Computed values

## CdO₂Zn (P4̄m2)
SevenNet-l3i5 (machine-learned potential) results
remark: without LO-TO splitting
highest-frequency Γ mode without LO–TO splitting: 480 1/cm

## Ga₃N₇Sc₄ (C2/m)
PET-OMat-S (machine-learned potential) results
formation enthalpy: -1.12 eV/atom

## 2H-GeSi, +3.6% biaxial strain in the (0001) plane, other dimensions held
hybrid DFT (HSE06) results
calculated smallest valence-to-conduction band gap at the same k-point: 0.502 eV

## GeHfO₄ (P4̄m2)
DFT (PBE) results
remark: doubtful: the cell is unstable against strain in DFT
elastic stiffness c11: 238.8 GPa
elastic stiffness c12: 259.6 GPa
elastic stiffness c13: 72.76 GPa
elastic stiffness c33: 179.0 GPa
elastic stiffness c44: -663.9 GPa